Simulation summary

We ran DFT-PBE on CrF6FeNa2 (C2/m) ((001) plane strained biaxially by -3%, remaining dimensions unchanged) (remark: doubtful) and found that its density of states within about 0.2 eV of the Fermi level is 0.487 states/eV per atom.
When PtTe4V (P2/m) is calculated with DFT-PBE, the density of states within about 0.2 eV of the Fermi level is 0.588 states/eV per atom, the spin polarisation near the Fermi level is 46.14 % and the largest spin moment on one atom is 1.535 μB.
We ran PET-OMat-S (machine-learned potential) on InMo3Te3 (P63/m) ((11-20) plane strained biaxially by +1%, remaining dimensions unchanged) and found that its energy relative to the unstrained cell is 1.962 meV/atom and its mean in-plane stress, positive in tension is 1.120 GPa.
We ran DFT (LDA) on PbSe2Ta (P-6m2) (-3% [11-20] uniaxial strain, lateral dimensions fixed) and found that its density of states within about 0.2 eV of the Fermi level is 0.399 states/eV per atom, its mean Fermi velocity is 5.034 10⁵ m/s and its uniaxial stress, positive in tension is -4.872 GPa.
When Cs2YAsSe (P-6m2) is calculated with DFT-PBE, the formation energy is -0.69 eV per atom.
When Al3GaO6 (R-3) (-2% biaxial strain in the (0001) plane) is calculated with DFT-PBEsol (remark: doubtful), the hole mass (harmonic mean over directions) is 1.803 m_e.
We ran DFT-PBE on AlCd3GaO8Sn (Cm) (+1% (010) biaxial strain) and found that its energy relative to the unstrained cell is 1.657 meV/atom and its mean in-plane stress, positive in tension is 2.191 GPa.
We ran DFT-r2SCAN on HfO6Pb2Sn (P4mm) (P4mm-ordered, unlike-pair fraction 67%) and found that its energy relative to the I4mm order is 5.736 meV/atom.
We ran DFT-PBEsol on NbO4V (Cmmm) and found that its lattice constant a is 6.568 Å, its lattice constant b is 6.661 Å, its lattice constant c is 2.954 Å, its density is 5.341 g/cm³, its mean distance to the nearest neighbour is 1.972 Å and its shortest distance from O to its first shell of neighbours is 1.962 Å.
We ran GW (G0W0 from PBE) on zinc-blende GeSi and found that its calculated band gap is 1.01 eV. In experiments on Si0.5Ge0.5 (alloy, amorphous), the optical gap is 1.43 eV (film, hydrogenated a-Si,Ge:H, about 50 at.% Ge, magnetron sputtered, Tauc plot).
When Al3Co3Ti2 (P-4m2) is calculated with EAM (force field), the shear modulus (Hill average) is 44.52 GPa, the Young's modulus (Hill average) is 119.9 GPa, the elastic constant C11 is 167.8 GPa, the elastic constant C12 is 114.2 GPa, the elastic constant C13 is 113.5 GPa and the elastic constant C33 is 153.5 GPa.
When cubic strontium fluoride is calculated with HSE03, the calculated band gap is 8.83 eV.